L12 YAl₃
functional: PET-OMat-S (machine-learned potential)
mean atomic volume: 19.4 Å3/atom

PtPdSi₂ (Pmn2₁), +1.2% uniaxial strain along [100]
functional: DFT-PBEsol
mean atomic volume: 14.7 Å3/atom

SiGe (Cm), +1.5% uniaxial strain along [100]
functional: GFN1-xTB (tight binding)
mean atomic volume: 23.3 Å3/atom

Hf₂SnO₆ (P-3m1)
functional: DFT-r2SCAN
mean atomic volume: 10.8 Å3/atom

ordered In₀.₈Al₀.₂Sb (Imm2), at 0.5 GPa
functional: PBEsol+D3(BJ)
mean atomic volume: 32.5 Å3/atom

Ga₂AlN₃ (Cm), +1.5% biaxial strain in the (100) plane
functional: MACE-MPA-0 (machine-learned potential)
mean atomic volume: 11.6 Å3/atom

Cd₃In (Immm)
functional: PET-MAD-S 1.6 (machine-learned potential)
mean atomic volume: 23.4 Å3/atom

Ta₃W₂C₅ (Immm), +1% biaxial strain in the (001) plane
functional: DFT-PBE
mean atomic volume: 11.0 Å3/atom